Simulation summary

Within rev-vdW-DF2, the band of the antisymmetric N-C stretch of CH3 bonded to N (mixed with the rock of CH3 bonded to N; the lower in wavenumber of 2 such; one mode per cell) at the reacting site before the step O-Hf(C5H5)(NMe2)2* → O-HfH(C5H5)(NMe2)* + MeN=CH2 (earlier: HfCp(NMe2)3 binds at O-H and loses NMe2 as HNMe2) on (101) surface of α-cristobalite SiO2 with 4.9 Q³ silanols/nm² (1.6 nm² cell) (remark: such values missed their lab check in r2SCAN+rVV10) is found to have a vibrational frequency in the harmonic approximation of 1108 cm⁻¹. Within HSE06 at r2SCAN's lattice, the B-Mg pair (B_Al–Mg_Al) in aluminium nitride (charge 0, Cs symmetry, local vibrational mode: the 2nd highest of 3) (remark: may lie within the host's longitudinal optical band) is found to have a vibrational frequency in the harmonic approximation of 959 cm⁻¹. The F-H pair (F_S–H_i) in 2H-moly disulfide (2H polytype, at the measured lattice, charge -1, Cs symmetry, local vibrational mode: the 2nd highest of 4) was studied in PBEsol, where its vibrational frequency in the harmonic approximation equals 1102 cm⁻¹. The S-N pair (S_C–N_i) in 4H-carborundum (4H polytype, charge -1, Cs symmetry, local vibrational mode: the only one) was studied in r2SCAN, where its vibrational frequency in the harmonic approximation equals 1033 cm⁻¹ and its ν̃_harm (¹⁴N → ¹⁵N at the defect's N) equals 1015 cm⁻¹. Within PBEsol at r2SCAN's lattice, the Na-H pair (Na_Ca–H_i) in calcium difluoride [Fm-3m, cubic] (charge 0, C2v symmetry, local vibrational mode: the highest of 4, an asymmetric F-H-F stretch) is found to have a vibrational frequency in the harmonic approximation of 1745 cm⁻¹. Mg on Si's site next to Si on N's site in beta-Si3N4 [P63/m] (charge -1, C1 symmetry, local vibrational mode: the highest of 6, mostly of atoms other than the defect's Mg) was studied in r2SCAN (remark: the structure may be metastable in r2SCAN), where its vibrational frequency in the harmonic approximation equals 1265 cm⁻¹ and its harmonic frequency ω with nitrogen-15 substituted for one nitrogen-14 atom at a distance of 1.94 Å from the defect's magnesium equals 1238 cm⁻¹. Within HSE06 at r2SCAN's lattice, the S-vacancy pair (S_O–Vac_Zn) in zinc monoxide (charge 0, Cs symmetry, local vibrational mode: the 2nd highest of 4 found about its light atoms, mostly of atoms other than the defect's S, in a phonon gap) (remark: its lab check passed, but had no case like this) is found to have a vibrational frequency in the harmonic approximation of 377 cm⁻¹. The band of the Mo-O stretch of O bonded to two Cu and Mo (one mode per cell) at the reacting site after the step MoO2Cl2 → MoO2Cl* + Cl* on clean Cu(110) (1.1 nm² cell) was studied in r2SCAN+rVV10 (remark: such values missed their lab check in r2SCAN+rVV10; the product may have lower forms), where its vibrational frequency in the harmonic approximation equals 735 cm⁻¹. The band of the Al-O stretch of O bonded to Al, C and two Mo (mixed with the rock of CH3 bonded to C; skeletal bend at Mo bonded to Al, 10 Mo and O; the lower in wavenumber of 2 such; one mode per cell) at the reacting site after the step AlMe2(OiPr) → AlMe(OiPr)* + Me* on clean Mo(110) (1.1 nm² cell) was studied in rev-vdW-DF2 (remark: such values missed their lab check in r2SCAN+rVV10; the product may have lower forms), where its vibrational frequency in the harmonic approximation equals 413 cm⁻¹. Within r2SCAN+rVV10, the band of the Al-O stretch of O bonded to Al and Ga (mixed with the Ga-O stretch of O bonded to Al and Ga; one mode per cell) at the reacting site after the step AlMe2* → AlMe* + Me* (earlier: AlMe3 monomer dissociates at its bond to Me) on amorphous InGaZnO4 with no adsorbates (1.2 nm² cell) (remark: such values missed their lab check in r2SCAN+rVV10; one small patch, and a learned potential made the glass; the product may have lower forms) is found to have a vibrational frequency in the harmonic approximation of 947 cm⁻¹. Within r2SCAN, the Ti-H pair (Ti_Hf–H_i) in ordered Hf0.5Zr0.5O2 [Pc, monoclinic] (polar orthorhombic phase, Hf and Zr in alternate (001) planes, charge 0, C1 symmetry, local vibrational mode: the highest of 3, mainly a stretch of O-H) is found to have a vibrational frequency in the harmonic approximation of 3616 cm⁻¹, a wavenumber ν̃ in the harmonic approximation for ²H on the defect's H site of 2629 cm⁻¹ and an ω_harm (¹⁶O→¹⁸O, one O at 0.97 Å from defect H) of 3604 cm⁻¹. Within r2SCAN, Sn on Ge's site next to interstitial Li in diamond-cubic Ge [Fd-3m] (at the measured lattice, charge +1, C2v symmetry, local vibrational mode: the 2nd highest of 3) is found to have a vibrational frequency in the harmonic approximation of 375 cm⁻¹, a harmonic mode frequency ω (64-site supercell, Brillouin zone sampled at one point) of 377 cm⁻¹ and a harmonic mode frequency ω (defect Li as ⁶Li instead of ⁷Li) of 400 cm⁻¹. The N-N pair (N_O–N_O) in alpha-quartz germanium(IV) oxide [P3121, trigonal] (charge +1, C1 symmetry, local vibrational mode: the highest of 5, mainly a stretch of N-N) was studied in HSE06 at r2SCAN's lattice (remark: its lab check passed, but had no case like this), where its vibrational frequency in the harmonic approximation equals 1219 cm⁻¹. The band of the bend of OH bonded to two Hf (the lower in wavenumber of 2 such; 2 modes per cell) at the reacting site after the step O-H* + MoF6 → O-MoF5* + HF on hydroxylated (-111)-oriented monoclinic HfO2 surface with 2.3 × 10¹⁴ terminal and 2.3 × 10¹⁴ bridging OH per cm² (1.3 nm² cell) was studied in PBEsol (remark: such values missed their lab check in r2SCAN+rVV10; other bonds also changed, which the equation doesn't show; the product may have lower forms), where its harmonic freq. (intensity-weighted avg.) equals 918 cm⁻¹. The Mg-H pair (Mg_Ga–H_i) in gallium monophosphide (charge 0, Cs symmetry, local vibrational mode: the 3rd highest of 6) was studied in r2SCAN (remark: the cell may be too small), where its vibrational frequency in the harmonic approximation equals 480 cm⁻¹, its harmonic mode frequency ω (64-site supercell, Brillouin zone sampled at one point) equals 508 cm⁻¹, its wavenumber ν̃ in the harmonic approximation for ²H on the defect's H site equals 475 cm⁻¹ and its harmonic mode frequency ω (defect Mg as ²⁶Mg instead of ²⁴Mg) equals 471 cm⁻¹. A gain peak (mostly the antisymmetric C-H stretch of CH3 bonded to Pt; the higher in wavenumber of 2 such) in the infrared difference spectrum (after less before, reacting groups only, field normal to the surface, 20 cm-1 line width) of the step Pt(MeCp)Me3 → C9H15Pt* + H* (Pt(MeCp)Me3 dissociates at a C-H bond of the ring's methyl) on (2×2)-O/Ir(111), 0.25 ML in fcc hollow sites (1.0 nm² cell) was studied in r2SCAN+rVV10 (remark: such values missed their lab check in r2SCAN+rVV10; the product may have lower forms), where its vibrational frequency in the harmonic approximation equals 3114 cm⁻¹. Within rev-vdW-DF2, the band of the Si-O stretch of O bonded to Hf and Si (mixed with the symmetric Hf-O stretch of O bonded to Hf and Si; the higher in wavenumber of 2 such; one mode per cell) at the reacting site after the step O-H* + O-HfCl3* → (O)2HfCl2* + HCl (earlier: HfCl4 binds at O-H and loses Cl as HCl) on Si(100)-(2×1) with coadsorbed OH and H (one pair per dimer, all OH along one edge of the dimer row) (1.2 nm² cell) (remark: the product may have lower forms) is found to have a vibrational frequency in the harmonic approximation of 907 cm⁻¹. Within PBEsol, the band of the rock of CH3 bonded to Si (mixed with the antisymmetric Si-C stretch of CH3 bonded to Si; the 3rd highest in wavenumber of 3 such; 3 modes per cell) at the reacting site after the step SiMe3(NMe2) → SiMe3* + NMe2* on W(110) with 0.5 ML O in threefold hollows, (2×1) (1.1 nm² cell) (remark: such values missed their lab check in r2SCAN+rVV10; the product may have lower forms) is found to have a harmonic freq. (intensity-weighted avg.) of 653 cm⁻¹. The band of the less bonded S-H stretch of hydrogen-bonded SH2 bonded to Zn (the lower in wavenumber of 2 such; one mode per cell) at the reacting site after the step S-H* + SiMe3(NMe2) → S-SiMe3* + HNMe2 on ZnS(110) (B3 structure) with a partially dissociated H2S layer (1:1 with surface Zn, one-third present as SH + H) (1.2 nm² cell) was studied in r2SCAN+rVV10 (remark: the product may have lower forms), where its vibrational frequency in the harmonic approximation equals 2377 cm⁻¹ and its harmonic wavenumber after deuteration (H → D) equals 1707 cm⁻¹. The band of the scissor of CH2 bonded to C and two Ru (2 modes per cell) at the reacting site after the step Et* → CH2=CH2* + H* (earlier: Et is adsorbed alone) on clean Ru(0001) (1.0 nm² cell) was studied in r2SCAN+rVV10 (remark: such values missed their lab check in r2SCAN+rVV10; the product may have lower forms), where its harmonic freq. (intensity-weighted avg.) equals 1432 cm⁻¹ and its harmonic wavenumber after deuteration (H → D) equals 1175 cm⁻¹. Within r2SCAN+rVV10, the band of the umbrella of CH3 bonded to N (2 modes per cell) at the reacting site after the step SiMe3* → SiMe2* + Me* (earlier: SiMe3(NMe2) dissociates at its bond to NMe2) on clean Al(111) (1.1 nm² cell) (remark: such values missed their lab check in r2SCAN+rVV10; the product may have lower forms) is found to have a harmonic freq. (intensity-weighted avg.) of 1428 cm⁻¹ and a harmonic wavenumber after deuteration (H → D) of 1072 cm⁻¹. The band of the symmetric Mo-O stretch of O bonded to In and Mo (one mode per cell) at the reacting site after the step MoO2Cl2 → MoO2Cl* + Cl* on bare cubic bixbyite In2O3(111) (1.8 nm² cell) was studied in PBEsol (remark: such values missed their lab check in r2SCAN+rVV10; other bonds also changed, which the equation doesn't show; the product may have lower forms), where its vibrational frequency in the harmonic approximation equals 929 cm⁻¹. The band of the rock of CH3 bonded to Al and Rh (the higher in wavenumber of 2 such; one mode per cell) at the reacting site after the step AlMe3 → AlMe2* + Me* on clean Rh(111) (1.0 nm² cell) was studied in r2SCAN+rVV10 (remark: such values missed their lab check in r2SCAN+rVV10; the product may have lower forms), where its vibrational frequency in the harmonic approximation equals 718 cm⁻¹ and its harmonic wavenumber after deuteration (H → D) equals 542 cm⁻¹. Within r2SCAN+rVV10, the band of the bend of CH bonded to two C and Ru (mixed with the C-C stretch of CH bonded to two C and Ru; the 2nd highest in wavenumber of 5 such; 2 modes per cell) at the reacting site after the step O-H* + Ru(EtCp)2 → O-Ru(EtCp)* + EtCpH on hydroxylated (0001) surface of α-Al2O3 at a bridging OH coverage of 15.3 nm⁻² (1.4 nm² cell) (remark: such values missed their lab check in r2SCAN+rVV10; the product may have lower forms) is found to have a harmonic freq. (intensity-weighted avg.) of 1215 cm⁻¹. Within PBEsol at r2SCAN's lattice, interstitial H next to interstitial H in rhombohedral LaAlO3 [R-3c] (charge 0, Ci symmetry, local vibrational mode: the highest of 5, mainly a stretch of H-H) is found to have a vibrational frequency in the harmonic approximation of 3682 cm⁻¹. Within r2SCAN, the C-vacancy pair (C_S–Vac_W) in 2H-tungsten(IV) sulfide (2H polytype, at the measured lattice, charge 0, C1 symmetry, local vibrational mode: the 6th highest of 6, mostly of atoms other than the defect's C, in a phonon gap) (remark: its lab check passed, but had no case like this) is found to have a vibrational frequency in the harmonic approximation of 257 cm⁻¹ and a harmonic vibrational wavenumber after ¹²C → ¹³C isotopic substitution of the defect's C of 256 cm⁻¹. The band of the P-H stretch of PH bonded to Ga, In and P (one mode per cell) at the reacting site before the step Zn(CH3)2(g) + H* → ZnCH3* + CH4(g) (at a surface P atom; with one H on each dimer) on H/In0.5Ga0.5P(001)-2×2 (1.3 nm² cell) was studied in rev-vdW-DF2, where its vibrational frequency in the harmonic approximation equals 2306 cm⁻¹. Within r2SCAN, the Be-Ti pair (Be_Ga–Ti_Ga) in beta-gallium sesquioxide [C2/m, monoclinic] (charge 0, at a 4-fold site of Ga and a 6-fold site of Ga, C1 symmetry, local vibrational mode: the only one) (remark: its lab check passed, but had no case like this; may lie within the host's longitudinal optical band) is found to have a vibrational frequency in the harmonic approximation of 819 cm⁻¹. Within r2SCAN, P on N's site next to interstitial Ga in wurtzite GaN [P63mc] (charge +1, C1 symmetry, local vibrational mode: the 3rd highest of 4 found about its light atoms, in a phonon gap) (remark: its lab check passed, but had no case like this) is found to have a vibrational frequency in the harmonic approximation of 408 cm⁻¹. Within PBEsol, the band of the O-H stretch of weakly hydrogen-bonded OH bonded to Hf and three Mg (the higher in wavenumber of 2 such; one mode per cell) at the reacting site after the step O-H* + Hf(NMe2)4 → O-Hf(NMe2)3* + HNMe2 on hydroxylated MgO(111) with 13.1 bridging OH groups per nm² (0.9 nm² cell) (remark: such values missed their lab check in r2SCAN+rVV10; the product may have lower forms) is found to have a vibrational frequency in the harmonic approximation of 3632 cm⁻¹. Within RPBE at r2SCAN's lattice, Ga on Zr's site next to Si on Zr's site in monoclinic ZrO2 [P21/c] (charge -1, C1 symmetry, local vibrational mode: the highest of 3) (remark: its lab check passed, but had no case like this) is found to have a vibrational frequency in the harmonic approximation of 860 cm⁻¹. The As-Cl pair (As_Te–Cl_Te) in cadmium(II) telluride (charge 0, Cs symmetry, further mode above the host's phonon bands: the highest of 3, largest on an As with 4 Cd as neighbours) was studied in r2SCAN (remark: the structure may be metastable in r2SCAN), where its vibrational frequency in the harmonic approximation equals 226 cm⁻¹.